First-principles data

LaNi₃PtIn₆ (space group Amm2) / AM05 / N(E) within ~0.4 eV of EF: 0.462 states/eV per atom